formula  space group  theory  result
Hf4AgZn  P4/mmm  r2SCAN meta-GGA  main component Vzz of the EFG tensor at Ag -6.85 ×10²¹ V/m²; Ag quadrupolar asymmetry parameter ηQ 0.00; main component Vzz of the EFG tensor at Zn -1.35 ×10²¹ V/m²; Zn quadrupolar asymmetry parameter ηQ 0.00; magnitude of the Zn quadrupole coupling constant 3.98 MHz; Zn NQR frequency ν_NQR (highest line) 1.19 MHz
Sc2CBr2  #166  r2SCAN+rVV10  E(VB) − E(VB−1) 0.00 eV